Bi7ReSb24Se48 in #8 | r2SCAN+rVV10 | shear modulus μ: 10 GPa | Young's modulus E: 26 GPa
HfNi12Ga3 in #229 | r2SCAN meta-GGA | shear modulus μ: 87 GPa | Young's modulus E: 228 GPa
Nb4AlC2 in #194 | DFT (PBEsol) | shear modulus μ: 111 GPa | Young's modulus E: 282 GPa
ZnZr6N4 in #63 | r2SCAN+rVV10 | shear modulus μ: 112 GPa | Young's modulus E: 282 GPa
Fe7Ni3 in C2/m | r2SCAN meta-GGA | shear modulus μ: 69 GPa | Young's modulus E: 183 GPa
Pd2CuAl4 in #123 | r2SCAN+rVV10 | shear modulus μ: 54 GPa | Young's modulus E: 143 GPa
RhSi15C16 in #8 | r2SCAN meta-GGA | shear modulus μ: 134 GPa | Young's modulus E: 335 GPa
CuZn(OH)3Cl in #11 | r2SCAN+U+rVV10 | shear modulus μ: 24 GPa | Young's modulus E: 61 GPa
TlMgF3 fluoroperovskite | r2SCAN meta-GGA | shear modulus μ: 42 GPa | Young's modulus E: 108 GPa
Cd2AlSbSe2 in #156 | r2SCAN+rVV10 | shear modulus μ: 20 GPa | Young's modulus E: 53 GPa
Pb7Ti8SiO24 in #8 | r2SCAN meta-GGA | shear modulus μ: 40 GPa | Young's modulus E: 100 GPa
Ag2Zn7 in #63 | r2SCAN meta-GGA | shear modulus μ: 51 GPa | Young's modulus E: 130 GPa